DFT results

LDA predicts that monoclinic intermetallic Ag2In (space group C2/c, #15) has a theoretical electronic band gap of 0.0 eV.

DD-RSH-CAM gives cubic cesium sodium aluminum hydride (Cs2NaAlH6) (space group Fm-3m, #225) a theoretical electronic band gap of 4.3 eV.

HSE06 predicts that orthorhombic cesium potassium gold selenide (CsKAu2Se2) (space group Amm2, #38) has a theoretical electronic band gap of 2.5 eV.

r2SCAN gives tetragonal intermetallic LuScZnIn (space group I4/mmm, #139) (-1.5% biaxial strain parallel to (110)) a theoretical electronic band gap of 0.0 eV.

HSE06 predicts that orthorhombic strontium magnesium titanium oxide (SrMg2Ti2O7) (space group Imm2, #44) (uniaxially strained by -3% along [100]) has a theoretical electronic band gap of 3.9 eV.

LDA gives trigonal Hg3SSe2 (space group P3m1, #156) (at 4 GPa) a theoretical electronic band gap of 0.0 eV.

HISS gives rhombohedral Al5N3As2 (space group R3m, #160) (at the lattice parameters of Ga5N3As2) a theoretical electronic band gap of 0.0 eV.

TASK predicts that Pb4SnS3Se2 (space group Imm2) has a theoretical electronic band gap of 1.1 eV.

HSE06 predicts that tetragonal barium palladium tin silicide (BaPdSnSi2) (space group I4mm, #107) has a theoretical electronic band gap of 0.0 eV.

PBEsol gives tetragonal Hg4S2SeTe (space group I-42m, #121) a theoretical electronic band gap of 0.0 eV.

CAM-B3LYP gives LiAlS2 (space group I-42d) a theoretical electronic band gap of 7.5 eV.

WC gives Ni3CuAl4 (space group P4/mmm) a theoretical electronic band gap of 0.0 eV.

SCAN0 predicts that trigonal PbSrSeO6 (space group P312, #149) (at the lattice parameters of SrPbTeO6) has a theoretical electronic band gap of 3.4 eV.

PBEsol gives tetragonal Fe2BaPAs (space group I4mm, #107) (uniaxially strained by -0.75% along [100]) a theoretical electronic band gap of 0.0 eV.

HSE06 gives In2Ga3AlAs6 (space group P3m1) a theoretical electronic band gap of 0.9 eV.

HSE06 gives rhombohedral Al2GaBP4 (space group R3m, #160) (-2.4% biaxial strain parallel to (0001)) a theoretical electronic band gap of 1.5 eV.

CAM-B3LYP gives Ba2TiSnO6 (space group Fm-3m) (at 1.5 GPa) a theoretical electronic band gap of 7.9 eV.

HSE06 gives cubic intermetallic IrPb2 (space group Fm-3m, #225) a theoretical electronic band gap of 0.0 eV.

PBEsol+DMFT predicts that tetragonal lanthanum titanium nickel arsenide (LaTiNiAs2) (space group I-4m2, #119) (at the lattice parameters of SrTiNiAs2) has a theoretical electronic band gap of 0.0 eV.

MS1 gives rhombohedral intermetallic Nb2V3Fe (space group R-3m, #166) (-3% biaxial strain parallel to (0001)) a theoretical electronic band gap of 0.0 eV.

SOGGA gives In4GaP4Bi (space group Imm2) a theoretical electronic band gap of 0.0 eV.

mBEEF gives rhombohedral cesium rubidium lanthanum iodide (CsRb2LaI6) (space group R3, #146) a theoretical electronic band gap of 3.4 eV.

HSE06 predicts that Mg2Zn2SSe3 (space group P3m1) (+2% uniaxial strain along [11-20], other dimensions held) has a theoretical electronic band gap of 2.6 eV.

HSE06 gives ZrGeO4 (space group Cmmm) (+0.8% biaxial strain in the (010) plane) a theoretical electronic band gap of 3.0 eV.